First-principles data

wurtzite gallium(III) nitride, substitutional Ru impurity at the Ga site, charge 0, spin 1/2, about Cs symmetry, nucleus: Ga with 4 N at 1.91 to 1.95 Å, 3.25 Å from the atom with the most spin, mean of 2 alike
functional: DD-PBE0 on HSE06 geometries
remark: the isotropic part lacks core polarization
gallium-69 contact hyperfine constant: 26.6 MHz
Ga-69 dipolar hyperfine constant A_dip (A∥ = A_iso + 2A_dip): 2.99 MHz